Simulation summary

r2SCAN run on ZnCd₂MgO₄ in P3m1 finished: directional harmonic mean hole mass ⟨1/m_h*⟩⁻¹ = 0.610 m_0
PBEsol run on zinc-blende MgSe in F-43m finished: mean phonon thermal conductivity κ_ph at a temperature of 300 K = 18.39 W m⁻¹ K⁻¹, isotopically pure lattice thermal conductivity κ_pure at 300 K, averaged over x, y and z = 19.68 W m⁻¹ K⁻¹